Simulation summary

| Compound | Space group | Case | Method | Density of states N(E) averaged over approximately E_F ± 0.4 eV [states/eV per atom] |
|---|---|---|---|---|
| LaCr6S8 | R-3 | neutral B interstitial, 30-atom cell | DFT (PBEsol) | 0.457 |